Q: What does DFT-PBEsol give for Cu at the Ag position (next to 12 Ag) in Ag₂Al (P4/nmm, #129) (1 out of 16) (remark: doubtful)?
A: The density of states within about 0.4 eV of the Fermi level is 0.354 states/eV per atom.

Q: What does optB88-vdW give for a neutral Hg vacancy defect (next to 4 Se) in ordered Cd₀.₅Hg₀.₅S₀.₂₅Se₀.₇₅ (Pm, #6) (32-atom host supercell, chemical potentials taken from the elemental phases) (remark: doubtful: it includes the strain energy of another functional's geometry)?
A: The formation energy is 1.64 eV.

Q: What does DFT-HSE06 give for Zn at the Fe position (next to 3 Co, 7 Fe and 4 Ga) in Fe₄CoGa₂ (R-3m, #166) (1 out of 16) (remark: doubtful: it includes the strain energy of another functional's geometry)?
A: The substitution energy is 0.01 eV.

Q: What does DFT-HSE06 give for a (11-20)-oriented surface of In₆Sn (R-3, #148) (14.0 Å thick film) (remark: doubtful)?
A: The density of states within about 0.2 eV of the Fermi level is 0.330 states/eV per atom.

Q: What does DFT-PBEsol give for SnF₃ (C2/c, #15)?
A: The lattice constant a is 10.26 Å, the lattice constant b is 5.398 Å and the lattice constant c is 10.41 Å.

Task: estimate the DFT-HSE06 result for a (100)-oriented surface of CaCu₂GeSe₄ (I-42m, #121) (15.2 Å thick film).
Answer: surface energy 0.59 J/m²

Q: What does DFT-r2SCAN give for ordered Na₀.₅Li₀.₅RuO₂ (Fdd2, #43)?
A: The density of states within about 0.4 eV of the Fermi level is 0.467 states/eV per atom and the energy of mixing from LiRuO2 and NaRuO2 in the Pnnm structure is 3.769 meV/atom.

Q: What does DFT-r2SCAN give for Ta3Ru2Al (P4/mmm)?
A: The lattice constant a is 2.987 Å and the lattice constant c is 10.92 Å.

Task: estimate the DFT (LDA) result for Bi at the Te position in Cu₂CdGeSe₂Te₂ (Fmm2, #42) (1 out of 8).
Answer: density of states within about 0.4 eV of the Fermi level 0.199 states/eV per atom

Q: What does DFT-r2SCAN give for NbVRu2 (P4/mmm)?
A: The density of states within about 0.4 eV of the Fermi level is 0.809 states/eV per atom.

Task: estimate the DFT-PBEsol result for a (001)-oriented surface of ordered K₀.₅Li₀.₅CuCl₂ (I222, #23) (8.0 Å thick film).
Answer: electron affinity 2.91 eV

Q: What does DFT-r2SCAN give for a neutral Sc vacancy defect (next to 1 As, 2 Se and 3 Te) in ordered Sc₃AsTe₁.₅Se₀.₅ (C2/m, #12) (36 atoms per supercell)?
A: The density of states within about 0.4 eV of the Fermi level is 0.462 states/eV per atom.

Task: estimate the DFT-r2SCAN result for Y₂CuGa (Fm-3m, #225).
Answer: lattice constant a 7.058 Å, density 5.876 g/cm³, mean distance to the nearest neighbour 3.056 Å and shortest distance between two atoms 3.056 Å

Task: estimate the DFT-r2SCAN result for As at the P position (next to 2 Pd and 2 Si) in PdSi₂P₃ (Imm2, #44) (1 out of 15).
Answer: substitution energy 0.33 eV

Task: estimate the DFT-HSE06 result for a (100)-oriented surface of Sc₂HfGe₂ (P4/mbm, #127) (3.6 Å thick film).
Answer: density of states within about 0.2 eV of the Fermi level 0.772 states/eV per atom

Task: estimate the DFT (LDA) result for a neutral P vacancy in Ga7P2As5 (I-4m2) (28-atom cell, from the pure elements) (remark: doubtful: it includes the strain energy of another functional's geometry).
Answer: formation energy 3.15 eV

Q: What does SOGGA give for Ta₂PtAl₃ (P6₃/mmc, #194) (remark: doubtful: it includes the strain energy of another functional's geometry)?
A: The formation energy is -0.62 eV per atom.

Q: What does DFT-PBEsol give for S at the O position (site 1 of 3) in FeSeO₃F (P2₁/c, #14) (1 out of 24) (remark: not the ground state; doubtful: the cell isn't fully relaxed)?
A: The net spin moment of the cell is 40 μB and the largest spin moment on one atom is 3.896 μB.

Task: estimate the DFT-HSE06 result for the (110) surface of Mn3Pt2Ni5 (Pmmm) (6.3 Å film).
Answer: density of states within about 0.2 eV of the Fermi level 0.267 states/eV per atom, spin polarisation near the Fermi level -3.98 % and largest spin moment on one atom 4.248 μB

Task: estimate the rMS-RPBEl result for IrAl₃ (Pnma, #62) (remark: doubtful: it includes the strain energy of another functional's geometry).
Answer: formation energy -0.67 eV per atom

Q: What does GAM give for a (100)-oriented surface of MoIrAl (Imma, #74) (13.7 Å thick film)?
A: The density of states within about 0.2 eV of the Fermi level is 0.746 states/eV per atom.

Q: What does DFT-PBEsol give for Cd at the Ag position in Sr₄PtAg (P4/mmm, #123) (1 out of 4)?
A: The substitution energy is 0.21 eV.

Task: estimate the TM result for ZrGa₂Al₃ (C2/c, #15) (remark: doubtful: it includes the strain energy of another functional's geometry).
Answer: formation energy -0.32 eV per atom

Q: What does DFT-HSE06 give for a (110)-oriented surface of ordered Hg₀.₅Zn₀.₅S₀.₅Se₀.₅ (P222₁, #17) (4.1 Å thick film)?
A: The mean distance to the nearest neighbour is 2.360 Å, the distance between the film's outermost nuclei is 2.704 Å and the shortest distance between two atoms is 2.257 Å.